Simulation summary

Q: What does r²SCAN give for CaMg2Ag2 (I4/mmm) (-1% biaxial strain in the (100) plane) (remark: doubtful: the k-mesh, or the interpolation on it, may be too coarse)?
A: The energy relative to the unstrained structure is 0.991 meV atom⁻¹ and the mean biaxial stress (tension positive) is -0.545 GPa.

Q: What does TM give for SnB$_2$TiS$_6$ (R$\bar{3}$, No. 148) (+1% biaxial strain in (0001), no Poisson relaxation)?
A: The energy relative to the unstrained structure is 1.851 meV atom⁻¹ and the mean biaxial stress (tension positive) is 1.613 GPa.

Task: estimate the vdW-DF-cx result for HZO (P$\bar{4}$m2, No. 115) (shear strain of +4.5% between the [001] and [110] directions).
Answer: energy relative to the unstrained structure 2.522 meV atom⁻¹ and shearing stress 1.660 GPa

Task: estimate the PBEsol result for Cd$_4$MgTe$_5$ (R3m, No. 160) (+0.75% axial strain in the [1$\bar{1}$00] direction).
Answer: energy relative to the unstrained structure 0.231 meV atom⁻¹ and uniaxial tensile stress (negative in compression) 0.292 GPa